CoNiGeSi (P4mm) by SevenNet-0 (machine-learned potential) (remark: without LO-TO splitting) → highest zone-center phonon frequency 390 cm⁻¹